[PBE] breithauptite (NiSb), (11-20) surface, 7.8 Å thick film: work function φ = 4.51 eV
[MS2] tetragonal CuZr2, (110) surface, 9.0 Å thick film: work function φ = 3.92 eV
[PBEsol] CoTe2 (space group Pnnm), (010) surface, 9.3 Å film: work function φ = 4.78 eV
[vdW-DF-cx] TaP (space group I41md), (110) surface, 8.2 Å thick film: work function φ = 4.15 eV
[PW91] AuInSn, (110) slab, ~9 Å thick: work function φ = 4.20 eV
[PBE] Hf2TaC3 (space group I4/mmm), (001) surface, 20.6 Å thick film: work function φ = 3.41 eV
[r²SCAN] ScS, (110) slab, ~9 Å thick: work function φ = 2.94 eV
[PBEsol] AlCu (space group R-3m), (10-10) surface, 6.4 Å thick film: work function φ = 4.36 eV
[WC] SrMg2 Laves phase, (10-10) surface, 5.6 Å thick film: work function φ = 2.70 eV
[PBEsol] TiCuAl3 (space group P3m1), (11-20) surface, 6.2 Å thick film: work function φ = 4.30 eV
[WC] K (space group Im-3m), (001) surface, 10.4 Å thick film: work function φ = 2.23 eV; vs measured: K (bcc, Im-3m): work function 2.3 eV (polycrystal, photoelectric)
[PBEsol] CoAs2 (space group P21/c), (010) surface, 8.7 Å thick film: work function φ = 4.96 eV
[r²SCAN+rVV10] Fe4Co (space group I4/mmm), (001) surface, 21.4 Å film: work function φ = 3.80 eV
[r²SCAN] La3ScGe3 (space group P-6m2), (11-20) surface, 7.0 Å thick film: work function φ = 3.49 eV
[PBE] marcasite-type CrSb2, (001) surface, 6.3 Å thick film: work function φ = 4.04 eV
[r²SCAN] full-Heusler VMn2Al, (110) surface, 4.1 Å thick film (remark: doubtful): work function φ = 4.51 eV
[PBEsol] CrSn2 (space group P6422), (0001) surface, 12.4 Å thick film: work function φ = 4.19 eV
[PBE] ScAg2, (001) slab, ca. 14 Å thick, outermost silver exchanged for copper: work function φ = 4.60 eV
[PBEsol] L12 AgPt3 (space group Pm-3m), (111) surface, 9.1 Å thick film: work function φ = 5.43 eV
[r²SCAN] Sr2Pt2Cd (space group Immm), (100) surface, 9.1 Å thick film: work function φ = 2.95 eV
[PBEsol] Ru2GaP (space group P21), (100) surface, 14.1 Å thick film: work function φ = 4.68 eV
[vdW-DF-cx] ZrTa2C3 (space group Immm), (001) surface, 4.8 Å thick film: work function φ = 4.19 eV
[r²SCAN+rVV10] CoPtGeSi (space group Pmc21), (010) surface, 6.0 Å thick film: work function φ = 4.65 eV
[r²SCAN] Ti3SnS8, Bi substituting for Ti in a sheet, 1 in 9: work function φ = 6.65 eV